First-principles data

perovskite GdVO₃ / DFT (PBEsol) (remark: not the ground state) / isotropic aggregate V_P 6.247 km/s / v_t (polycrystal) 3.152 km/s / θ_D from elastic constants 471.1 K
V8Zn [I4/mmm], neutral V vacancy (next to 12 V and 2 Zn), 27-atom cell, Zn-rich / MACE-MPA-0 (machine-learned potential) / defect formation enthalpy ΔH_f 2.17 eV
PtAu [Pmmn] / hybrid DFT (HSE06) / density of states N(E) averaged over approximately E_F ± 0.4 eV 0.648 states/eV per atom / arithmetic mean of the Voigt and Reuss shear moduli 39.98 GPa / modulus of elasticity (Hill average) 112.5 GPa / polycrystalline Poisson's ratio ν (Hill average) 0.407 / isotropic aggregate V_P 3.566 km/s / v_t (polycrystal) 1.415 km/s
Nb₂Pd₉Bi [P4/mmm], neutral point defect V_Pd (site 1 of 4), 24-atom simulation cell, with respect to the elemental phases / DFT (PBEsol) / defect formation enthalpy ΔH_f 0.64 eV